DFT results

At the PBEsol on HSE06 geometries level, Pd on Ti's site in rutile TiO2 [P42/mnm] (charge +1, spin 1/2, about C1 symmetry) (remark: a lower, rearranged state exists) shows a net spin on all the O atoms of 0.95 electrons, a net spin on all the Pd atoms of 0.13 electrons and a net spin on all the Ti atoms of -0.08 electrons.